We ran GGA-PBE on a (110) thin film of SrF₂ (approximately 8 Å thick) and found that its E_vac − E_VBM is 6.56 eV. We ran PBE+D3(BJ) on a freestanding sheet of InTe (P-6m2) (1-layer) and found that its E_vac − E_VBM is 5.46 eV. When a freestanding sheet of MoSeTe (Pnma) (N = 2 layers) is calculated with rVV10, the E_vac − E_VBM is 5.05 eV. We ran r²SCAN on the (11-20) surface of ordered AlP₀.₂₅As₀.₅Sb₀.₂₅ (R3m) (10.2 Å thick film) and found that its E_vac − E_VBM is 5.21 eV. When the (11-20) surface of ordered In₀.₅Al₀.₅P (R3m) (8.0 Å thick film) is calculated with r²SCAN, the E_vac − E_VBM is 5.73 eV. We ran HSE06@PBE on the (110) surface of SiCO₄ (C222₁) (13.3 Å thick film) and found that its E_vac − E_VBM is 10.06 eV. When the (10-10) surface of B4 MgO (5.7 Å thick film) is calculated with LAK, the E_vac − E_VBM is 5.89 eV. Measurements on MgO (Fm-3m) find an ionisation energy of 9.1 eV (UPS). When the (11-20) surface of GaAl₂P₃ (P3m1) (3.9 Å thick film) is calculated with HSE, the E_vac − E_VBM is 6.36 eV. When the (111) surface of antifluorite Li₂Te (11.3 Å thick film) is calculated with GGA-PBE, the E_vac − E_VBM is 4.57 eV. When a freestanding sheet of ordered GaSe₀.₂₅S₀.₇₅ (Cm) (1-layer) is calculated with PBEsol+D3(BJ) (remark: doubtful), the E_vac − E_VBM is 6.04 eV. We ran GGA-PBE on the (100) surface of ordered Ga₀.₂Al₀.₈As (I-4) (9.0 Å thick film) and found that its E_vac − E_VBM is 4.79 eV. We ran GGA-PBE on the (11-20) surface of ordered Mg₀.₅Zn₀.₅O (P3m1) (9.9 Å thick film) and found that its E_vac − E_VBM is 5.73 eV. We ran r²SCAN on the (100) surface of t-HfO₂ (5.3 Å thick film) and found that its E_vac − E_VBM is 4.94 eV. When the (100) surface of NaAlSi (P4/nmm) (4.1 Å film) is calculated with RPBE, the E_vac − E_VBM is 3.13 eV. We ran GGA-PBEsol on the (11-20) surface of LaYO3 (P3m1) (7.6 Å film) and found that its E_vac − E_VBM is 4.22 eV. When a (110) thin film of ThSiO₄ (approximately 13 Å thick, with S on the outermost O sites) is calculated with r²SCAN, the E_vac − E_VBM is 6.20 eV.